{"formula": "BaCa2Se2S", "sg": "Imm2", "xc": "r2SCAN meta-GGA", "static dielectric constant ε0": 18}